We ran DFT (r2SCAN) on ordered Mg0.9375Cd0.0625 [P-6m2, no. 187] and found that its density is 2.22 g/cm³, its energy above competing phases is 4 meV/atom, its cohesive energy is 1.69 eV/atom and its states at Fermi level is 0.34 per eV per atom. When Ba(O2)3 [C2/c, no. 15] is calculated with r2SCAN with the gap of HSE06, with independent particles, the film's extinction coefficient k at 365 nm is 0.00 and the film's refractive index n at 365 nm is 1.28. When ScHf2Sn [Cmcm] (element: Sc) is calculated with r2SCAN, harmonic, the root-mean-square displacement of Sc along one axis at 298 K by r2SCAN is 0.088 Å. When the NbMo4(310) surface [C2/m, no. 12] is calculated with DFT (r2SCAN), the work function is 4.27 eV. When YCuIn2 [I4/mmm, no. 139] is calculated with DFT (r2SCAN), the volume is 21.4 Å³/atom. When CaZn7O8 [P3m1, no. 156] is calculated with r2SCAN, for one domain at 0 K, the size of the longitudinal piezoelectric coefficient d along c is 16.2 pC/N. When BaSb2O6 [P-31m] is calculated with r2SCAN, with faces that a learned potential relaxed and DFT didn't, the formation energy of a 5 nm particle, from slabs that a learned potential relaxed and DFT didn't is -1.946 eV per atom. We ran DFT (r2SCAN) on Fe6Ga [C2/m, no. 12] and found that its largest atomic moment is 2.71 μB, its magnetisation is 2.14 T, its size of the spin polarisation at Fermi level is 31 % and its lead of parallel spins over the best other order is 107 meV per magnetic atom. When BiZrO4 [P-1, no. 2] is calculated with r2SCAN+rVV10, the calculated band gap is 1.30 eV. We ran r2SCANh on AgZn2GaSe4 [I-4, no. 82] and found that its formation energy is -0.72 eV/atom. We ran harmonic phonons in HSE06 (as a correction to r2SCAN's) on AlTaO4 (aluminium tantalate) [Pbcn, no. 60] and found that its mean phonon frequency by HSE06 is 434.6 cm⁻¹, its zero-point energy by HSE06 is 80.8 meV per atom, its lowest phonon among the waves that double the cell (negative if imaginary) by HSE06 is 50 cm⁻¹ and its highest phonon by HSE06 is 879 cm⁻¹. When wurtz-stannite Ag2HgGeS4 is calculated with DD-r2SCANH with spin-orbit coupling, the excess of the least direct gap over the band gap by DD-r2SCANH is 0.00 eV. When TlSb [P63mc] is calculated with DFT (r2SCAN), the bulk modulus is 35 GPa. When the ScCu6Si2(113) surface [P4/mmm, no. 123] is calculated with DFT (r2SCAN), the surface energy is 1.51 J/m2. When K2MgTe2 [Ibam, no. 72] is calculated with ensemble Monte Carlo (on r2SCAN's valleys corrected by HSE06), the fall of the electrons' velocity between the field of its maximum and twice that field is 30 %, the maximum drift velocity of electrons is 0.88 10⁷ cm/s, the field at which electrons reach 90% of their maximum velocity is 66 kV/cm, the electron mobility along the field by Monte Carlo is 120 cm²/(V s), the field at the electrons' peak velocity is 84 kV/cm and the mean energy of electrons at 100 kV/cm is 0.387 eV. We ran DFT (r2SCAN) on Hf2Ta2C3 [C2/m, no. 12] and found that its formation energy is -0.88 eV/atom. When LiSr3TaO6 [R-3c] is calculated with DFT (r2SCAN), the density is 5.85 g/cm³, the energy above competing phases is -19 meV/atom and the cohesive energy is 5.99 eV/atom. When TiSn9O20 [C2/m, no. 12] is calculated with hybrid DFT (HSE06), the calculated band gap is 3.27 eV. When full-Heusler Pd2MnGe is calculated with DFT (r2SCAN), the width of the hyperbolic range of photon energy is 0.00 eV, the chroma C* is 12.5, the lightness L* is 70, the redness a* is 10, the yellowness b* is 7 and the least plasma energy over polarisations is 6.42 eV. When KSc5Se8 [C2/m, no. 12] is calculated with DFT (r2SCAN), the electronic permittivity by r2SCAN is 7.12. We ran strained cells' stresses (r2SCAN+rVV10) on MgHg2S3 [Imm2, no. 44] and found that its longitudinal modulus, as AMSET was given it is 82 GPa. We ran hybrid DFT (HSE06) on TlSbO3 [R-3, no. 148] and found that its calculated least direct gap is 3.39 eV and its calculated band gap with spin-orbit coupling is 3.21 eV. When rosiaite-type calcium metaantimonate is calculated with hybrid DFT (HSE06), the lattice thermal conductivity in its best direction at 300 K by the Boltzmann equation in HSE06 is 16.95 W/(m K). When TaMoBeB [Amm2] is calculated with phonons alone in r2SCAN, at 300 K, the mean free path of electrons at 300 K in r2SCAN is 20.3 nm.